DFT results

According to PET-OMAD-S+D3(BJ) (machine-learned potential), Zn$_{3}$MgO$_{4}$ (space group P3m1, #156) (uniaxial strain ∥ [1$\bar{1}$00]: +0.8%) has an average volume per atom of 11.6 Å³ per atom.